Computed values

| formula | symmetry | functional | remark | electron effective mass [m_e] |
|---|---|---|---|---|
| Zn₂BiSbO₆ | R3̄, No. 148 | PBEsol+U+D3(BJ) | - | 0.35 |
| SnZr₂S₃Se₃ | P3m1, No. 156 | HSE06+D3(BJ) | - | 0.46 |
| CsRbS | P4₂/mmc, No. 131 | r²SCAN | - | 0.36 |
| Cs₄OI₂ | I4/mmm, No. 139 | PBEsol | - | 0.35 |
| Ga₂AlAs₃ | C222, No. 21 | PBEsol | - | 0.06 |
| Li2Mg2SbP | P4mm | SCAN | doubtful | 0.43 |
| B₂CSe | I4̄2d, No. 122 | mTASK | - | 0.31 |
| Ba6ZrSe5O3 | Fmm2 | HSE06 | - | 0.42 |
| Ag2CdGeS3Se | Cm | r²SCAN | - | 0.14 |
| CaOF | C2/m, No. 12 | LMBJ | doubtful | 3.11 |
| SnGe₂SiS₈ | P4̄, No. 81 | HISS | - | 1.06 |
| HfSiS₄ | I4₁/amd, No. 141 | r2SCAN+D3(BJ) | - | 0.37 |
| CaZnAsH | R3̄m, No. 166 | N12 | - | 0.44 |
| AgCr₂BiCl₈ | I422, No. 97 | EV93 | not the ground state | 1.28 |
| CdHgZn2Te3Se | Cm | PBEsol | doubtful: the gap is so narrow that the bands may be inverted | 0.03 |
| AgYS₂ | I4₁/amd, No. 141 | r²SCAN | - | 0.28 |
| Cs2NaLiZn2Se4 | C222 | WC | - | 0.19 |
| Al2Ga2SnAs2Se | C2 | PBEsol | - | 0.06 |
| TiGe₂O₆ | P3̄1m, No. 162 | TASK | - | 1.57 |
| RbScGeCl6 | P312 | r2SCAN+rVV10 | doubtful | 8.67 |
| Al₂SeSCl₂ | P1̄, No. 2 | rMS-RPBEl | doubtful | 0.49 |
| MgHg₂ZnSeTe₃ | Cm, No. 8 | HISS | - | 0.10 |
| MgHfF6 | C2/m | WC | doubtful | 5.56 |
| NaAgIn₂S₄ | I4̄, No. 82 | PBEsol | - | 0.16 |